DFT results

When an O atom (bonded to 2 In and 2 Ga; 2.91 Å from the defect) at an O vacancy holding one H (charge +1; as H on metal; the missing O was bonded to 1 In, 1 Ga and 1 Zn; nearest metals Ga at 1.7 Å, Zn at 2.1 Å, In at 2.3 Å, Zn at 2.8 Å and Zn at 3.0 Å) in InGaZnO4 in the amorphous state is calculated with HSE06 on r2SCAN geometries (remark: such values missed their lab check; a learned potential made the glass), the NQCC C_Q for ¹⁷O is 1.03 MHz.